Simulation summary

Calculations on ZnTaVO6 (P1) with MACE-MPA-0 (machine-learned potential) (remark: doubtful: the cell and its end members may not have kept one structure) yield an energy of mixing from ZnV2O6 and ZnTa2O6 in the C2 structure of 36.67 meV/atom.